DFT results

formula	symmetry	functional	result
Lu2BiGaS6	P2_1/m	r2SCAN+rVV10	computed band gap Eg 2.33 eV
C14H12BClN2O2	C2/m	r2SCAN+rVV10	electron density-of-states effective mass 14 m0; conduction band effective density of states Nc at 300 K 1.4e+21 cm⁻³; energy difference between the first and second conduction bands 0.54 eV; effective mass of a hole (m*h) 27 m0; m*_DOS,h 18 m0; VB effective density of states at 300 K 1.9e+21 cm⁻³
YSc3Fe	Pm-3m	r2SCAN meta-GGA	cell volume per atom 24.1 A^3/atom
Mg2Ir3Ga2	R-3m	r2SCAN meta-GGA	N_5d(EF) of Ir in states/(eV·Ir atom) 0.56; N_4s(EF) of Ga in states/(eV·Ga atom) 0.047; N_4p(EF) of Ga in states/(eV·Ga atom) 0.29
Zr4TiZn7	P-1	r2SCAN meta-GGA	occupation n_4d per Zr atom 3.5; centre of gravity of the occupied Zr 4d states with respect to the Fermi energy -1.45 eV; occupation n_3d per Ti atom 3.0; centre of gravity of the occupied Ti 3d states with respect to the Fermi energy -1.07 eV; occupation n_3d per Zn atom 9.9; centre of gravity of the occupied Zn 3d states with respect to the Fermi energy -7.29 eV
V2Ni8Rh	C2/m	r2SCAN meta-GGA	C46 -2.1 GPa
Ba8Ag2AuN	P2/m	r2SCAN meta-GGA	plasma energy ħω_p 1.60 eV; root-mean-square Fermi velocity 2.42 ×10⁵ m/s; ρ0 × λ 50.2 ×10⁻¹⁶ Ω m²; smallest principal plasma frequency 1.47 eV; largest intraband plasma frequency 1.78 eV; best-axis ρλ 42.0 ×10⁻¹⁶ Ω m²
Sc3NiPt2In3	P-62m	r2SCAN meta-GGA	average Bader charge of Sc 1.62 e; average Bader charge of Ni -0.86 e; average Bader charge of Pt -1.86 e; average Bader charge of In -0.09 e